Calculated properties

According to r2SCAN ΔSCF on r2SCAN+rVV10 geometries, an F atom (bonded to Si, and to Hf of the surface; F-Si 1.68 Å, F-surface Hf 2.32 Å) of intact adsorbed SiF4 on pristine monoclinic HfO2(-111) (surface coverage 0.76 nm⁻²) (remark: not checked against measurements; at best metastable, as a reacted form is lower) has a chemical shift ΔEb of the fluorine 1s binding energy relative to fluorine bonded to silicon in SiF4 vapour of -2.49 eV, a F 1s CLS in the initial-state approximation, relative to F bonded to Si in isolated SiF4 molecules of -0.39 eV and a final-state contribution to the F 1s core-level shift relative to F bonded to Si in gas-phase SiF4 of -2.10 eV.